Calculated properties

[r²SCAN+rVV10] bare θ-TaN(0001), ending in Ta, surface Ta atom (bonded to H and 3 N; level with the adsorbate-free surface's top heavy atom; one of 2 alike) beside reacted hexafluoroacetylacetone (enol) (split into C5HF6O2 (on Ta) and H (on Ta)), surface concentration Γ = 1.12 nm⁻² (remark: the surface is metastable, as it has a lower form; other products may be lower): bond length d(Ta-H) = 2.04 Å, shortest Ta–N bond length = 2.19 Å, longest Ta-N bond distance = 2.26 Å
[r²SCAN+rVV10] bare Ta(110), surface Ta atom (bonded to 2 H and 10 Ta, and to S of the adsorbate; 0.1 Å above the adsorbate-free surface's top heavy atom) beside reacted H2S (split into S (on Ta) and 2 × H (on Ta)), coverage 0.81 per nm² (remark: other products may be lower): bond length d(Ta-H) = 2.04 Å, lower end of the Ta–Ta bond-length range = 2.87 Å, maximum bond distance r_max(Ta–Ta) = 3.37 Å, Ta(surface)-S(adsorbate) bond distance = 2.77 Å